DFT results

reaction NH3* → NH2* + H* on Ru(0001) precovered with 1.3 chd per nm², 1.59 nm² cell, chd: 1,3-cyclohexadiene; r2SCAN+rVV10//rev-vdW-DF2 (remark: the same calculation in rev-vdW-DF2 missed its lab check on clean surfaces' barriers; the search may have missed a lower arrangement of the layer; any barrier to entering the layer is left out); E_a,app (from the gas-phase reactant) 0.12 eV
the reaction N2H4* → 2 NH2* on Ir(111) precovered with 1.2 (MeCp) per nm², 1.61 nm² cell; RPBE//rev-vdW-DF2 (remark: any barrier to entering the layer is left out); E_a,app (from the gas-phase reactant) -0.20 eV